DFT results

With HSE06+D3, we obtain for Ba4SbTe2F7 (R3m) a V/N of 22.9 Å^3/atom.
Calculations on paratellurite (TeO₂) with HSE06, on the structure from r2SCAN, of the electrons alone, at long wavelengths yield a HSE06 birefringence of 0.129 and a HSE06 refractive index of 2.173. Measurements on it find a size of the birefringence of 0.16 (paratellurite, single crystal, at 589 nm) and a refractive index of 2.27 (at 633 nm).
Calculations on Bi₂MgI₂ (R-3m) with r2SCAN+rVV10 yield a D_calc of 6.22 g/cm3, an energy relative to the most stable decomposition products of 53 meV per atom and an atomization energy per atom of 2.64 eV atom⁻¹.
With rev-vdW-DF2, we obtain for Li₃PbF₆ (R3) a V/N of 11.3 Å^3/atom.
With r²SCAN, we obtain for AgVO₃ (Pmc2₁) a D_calc of 5.36 g/cm3 and an atomization energy per atom of 5.04 eV atom⁻¹. In experiments on AgVO3 (orthorhombic), the density is 5200 kg/m³.
Calculations on Mg₂SbI (R-3m) with r2SCAN+rVV10 yield a V/N of 29.8 Å^3/atom.
With rev-vdW-DF2, we obtain for BiCdI2 (R-3m) a magnetic moment of 0.00 μ_B/atom.
Calculations on Li₃GaGeO₅ (Pna2₁) with r²SCAN yield a magnetic moment of 0.00 μ_B/atom.
Calculations on schiavinatoite (NbBO₄) (temperature: 300, grain: 20, mass of: Nb, mass: 50.9) with Boltzmann equation in r2SCAN, with Nb's mass set to 50.9 yield a Tr(κph)/3 at T = 300 K from the phonon Boltzmann equation at the r2SCAN level, with one atomic species assigned a different mass of 47.01 W/mK, a r2SCAN Boltzmann-transport lattice thermal conductivity κl along the best-conducting direction at 300 K after mass substitution on one element of 58.14 W/mK, a smallest principal component of the lattice thermal conductivity tensor at 300 K from the Boltzmann transport equation with r²SCAN and a modified mass for one element of 41.44 W/mK, a lattice thermal conductivity anisotropy κ_max/κ_min at 300 K with one element's mass changed (BTE, r2SCAN) of 1.40, a κ_lat (avg., isotopically pure, 300 K, r2SCAN-BTE, mass of one element modified) of 47.27 W/mK and a mean fractional linewidth ⟨Γ/ω⟩ at T = 300 K from the phonon BTE (r2SCAN, one element assigned a different mass) of 0.6 %.
Calculations on Rb2TaNbO6 (Ima2) with r²SCAN yield an enthalpy of formation of -2.77 eV atom⁻¹.
Calculations on BaB3C3 (P-62m) with r²SCAN yield a V/N of 14.1 Å^3/atom.
With r2SCAN+rVV10, we obtain for SnO₂ (I-42d) an enthalpy of formation of -1.42 eV atom⁻¹. When SnO2 (tetragonal, P42/mnm) is measured, the formation enthalpy is -580.7 kJ/mol (298 K).
Calculations on ZnAlSbTe (R3m) with DD-r2SCANH with spin-orbit coupling yield an excess of the smallest direct bandgap over the fundamental bandgap at the DD-r2SCANH level of 0.00 eV.
Calculations on Al2S3 (Cc) with r²SCAN yield an enthalpy of formation of -1.24 eV atom⁻¹. When Al2S3 (P61) is measured, the formation enthalpy is -724 kJ/mol, or -1.501 eV/atom (single crystal, 298 K).
Calculations on Ti2FeC (I4mm) with PBE yield an enthalpy of formation of -0.57 eV atom⁻¹.
Calculations on VO(PO₄) (P4/nmm) (temperature: 300) with Boltzmann equation in PET-MAD, on a structure that the potential relaxed and DFT didn't yield an orientationally averaged κph at T = 300 K from the BTE with MLIP force constants of 5.19 W/mK, a phonon thermal conductivity in the direction of highest conductivity at 300 K from Boltzmann transport calculations with an ML potential of 7.41 W/mK, a lattice thermal conductivity along the least conductive direction at 300 K (BTE, machine-learned potential) of 0.77 W/mK, a κph anisotropy ratio (max/min, 300 K, MLFF + BTE) of 9.68, a directionally averaged lattice thermal conductivity κL of the isotopically pure crystal at 300 K from the phonon BTE with an ML potential of 5.20 W/mK and an average phonon linewidth as a percentage of frequency at 300 K from a BTE calculation with a machine learning potential (MLP) of 2.8 %.
With r²SCAN, we obtain for La₅Al (P-62m) a D_calc of 6.11 g/cm3, an atomization energy per atom of 3.98 eV atom⁻¹ and a DOS at EF of 1.495 per eV per atom.
Calculations on Cs₂CdZrSe₄ (Fddd) with r²SCAN yield an enthalpy of formation of -1.31 eV atom⁻¹.
With r²SCAN, we obtain for w-BN (P63mc) a static εr of 6.9. In experiments on BN (phase not stated), the static permittivity is 7.1.
Calculations on NaLiTe (Pnma) with r2SCAN+rVV10 yield an enthalpy of formation of -1.17 eV atom⁻¹.
Calculations on BiMnCrS4 (P2/m) with r2SCAN+rVV10 (remark: the magnetic order is undecided) yield a magnetic moment of 1.14 μ_B/atom.
Calculations on TiCH (F-43m) with r²SCAN yield a D_calc of 3.77 g/cm3, an energy relative to the most stable decomposition products of 754 meV per atom, an atomization energy per atom of 4.86 eV atom⁻¹ and a DOS at EF of 0.20 per eV per atom.
Calculations on AcPdBi (P6₃mc) with r²SCAN yield a V/N of 28.8 Å^3/atom.
Calculations on elpasolite-type Cs₂AgInF₆ with r²SCAN yield a D_calc of 5.39 g/cm3, an energy relative to the most stable decomposition products of -24 meV per atom and an atomization energy per atom of 3.83 eV atom⁻¹.
Calculations on Li2Th(CN2)3 (R32) (window: 80 400) with PBEsol yield a position of the strongest Raman peak between 80 and 400 cm⁻¹ of 105 cm⁻¹, a Raman efficiency of the most intense line between 80 and 400 cm⁻¹ of 410.2 10⁻⁹ per cm and steradian, a differential Raman cross-section per unit volume summed over all non-LO lines between 80 and 400 cm⁻¹ of 1224.8 10⁻⁹ per cm and steradian, an area of the most intense Raman band in the 80–400 cm⁻¹ range as a percentage of the full-spectrum area of 22 % and a frequency of the highest optical mode at q = 0 neglecting LO–TO splitting of 2208 cm⁻¹.
With HSE06, we obtain for SbAsO₃ (P2₁) a calculated direct gap Eg^dir of 4.35 eV.
With r²SCAN, we obtain for LiAsTe₂ (P3m1) a V/N of 28.2 Å^3/atom.
Calculations on InF₃ (R-3c) (temperature: 300) with Boltzmann equation in PET-OMAD (on a structure that the potential relaxed and DFT didn't) yield an orientationally averaged κph at T = 300 K from the BTE with MLIP force constants of 4.20 W/mK, a phonon thermal conductivity in the direction of highest conductivity at 300 K from Boltzmann transport calculations with an ML potential of 5.70 W/mK, a lattice thermal conductivity along the least conductive direction at 300 K (BTE, machine-learned potential) of 3.40 W/mK, a κph anisotropy ratio (max/min, 300 K, MLFF + BTE) of 1.66, a directionally averaged lattice thermal conductivity κL of the isotopically pure crystal at 300 K from the phonon BTE with an ML potential of 4.20 W/mK and an average phonon linewidth as a percentage of frequency at 300 K from a BTE calculation with a machine learning potential (MLP) of 4.7 %.
Calculations on AuGaCl4 (I4/mcm) with HSE06 yield a calculated direct gap Eg^dir of 0.91 eV.
Calculations on MgBeB2O5 (P21/c) with r²SCAN yield an enthalpy of formation of -2.77 eV atom⁻¹.
With r²SCAN, we obtain for BaLaCuS₃ (P2₁/m) a static εr of 13.5.
With r²SCAN, we obtain for MnBe3 (P63/mmc) a maximum magnetic moment on an individual atom of 2.65 μB, a saturation magnetisation μ_0M_s of 0.81 T, a magnitude of the spin polarisation of the Fermi-level density of states of 2 % and an energetic preference for ferromagnetism over the lowest-lying alternative ordering of 54 meV per magnetic atom.